Calculated properties

Task: estimate the DFT-r2SCAN result for an H atom (of a hydroxyl; nearest O at 0.991 and 1.74 Å; its O has Ga at 2.09 Å (which has 5 O), In at 2.11 Å (5 O), Zn at 2.23 Å (5 O)) at interstitial H (charge +1; as a hydroxyl; nearest metals In at 2.5 Å, Ga at 2.6 Å, Ga at 2.7 Å, Zn at 2.7 Å and In at 3.0 Å) in a-InGaZnO4 (remark: such values missed their lab check, which had only other elements; a learned potential made the glass).
Answer: ²H C_Q 0.216 MHz and EFG asymmetry parameter η 0.07